Calculated properties

When trigonal BiZnBaH in P3m1 is calculated with PET-OMat-S (machine-learned potential), the E<sub>form</sub> is -0.6 eV atom⁻¹. When MgZrO3 in R-3c is calculated with MACE-MPA-0 (machine-learned potential), the volume per atom is 12 Å³/atom. When orthorhombic Bi<sub>4</sub>Li<sub>2</sub>CaBa in Imma is calculated with DFT (PBEsol), the volume per atom is 29 Å³/atom. We ran rMS-RPBEl on Mo2IrO6 in P-3m1 (remark: not the ground state) and found that its DOS near E<sub>F</sub> (about ±0.2 eV) is 0.169 states/eV per atom, its DOS spin polarization near E<sub>F</sub> is -17.51 % and its largest local magnetic moment (spin contribution) is 1.786 Bohr magnetons.